Simulation summary

* La in place of Hf at the (110) twin boundary in m-HfO2, substituting on the most compressed Hf site, charge -1, one solute atom per 1.15 nm²: DFT-r2SCAN (remark: not checked against measurements; no finite-size charge correction) solute segregation energy, referenced to a substitutional site in bulk HfO2 (negative values favour segregation) -0.28 eV